{"formula": "ordered CdTe0.75Se0.25", "sg": "P-43m", "xc": "PBEsol", "conduction-band effective mass [m₀]": 0.05}
{"formula": "ScAlB2N4", "sg": "Pm", "xc": "LDA", "remark": "doubtful", "conduction-band effective mass [m₀]": 0.78}
{"formula": "Sc3Al2InN6", "sg": "Cm", "xc": "optB86b-vdW", "conduction-band effective mass [m₀]": 0.55}
{"formula": "In3Sb3SeTe2S6", "sg": "Cm", "xc": "PBE+D3", "remark": "doubtful: the gap is so narrow that the bands may be inverted", "conduction-band effective mass [m₀]": 0.26}
{"formula": "Sn3SeS5", "sg": "R3", "xc": "PBE+D3(BJ)", "conduction-band effective mass [m₀]": 0.36}
{"formula": "Sc2InGaO6", "sg": "R3", "xc": "r2SCAN", "conduction-band effective mass [m₀]": 0.41}
{"formula": "Na2TaNbO6", "sg": "Fm-3m", "xc": "PBE", "remark": "doubtful", "conduction-band effective mass [m₀]": 0.41}
{"formula": "Li2NbBiO6", "sg": "R-3", "xc": "r2SCAN", "conduction-band effective mass [m₀]": 0.62}
{"formula": "ordered Mg0.5Zn0.5O", "sg": "R-3m", "xc": "PBE", "conduction-band effective mass [m₀]": 0.27}
{"formula": "ZnSc2O4 spinel", "xc": "PBE", "conduction-band effective mass [m₀]": 0.43}
{"formula": "GeSb2Se4", "sg": "R3m", "xc": "AM05", "remark": "doubtful: the gap is so narrow that the bands may be inverted", "conduction-band effective mass [m₀]": 0.17}
{"formula": "In2GaSe3", "sg": "P1", "xc": "LDA", "conduction-band effective mass [m₀]": 0.07}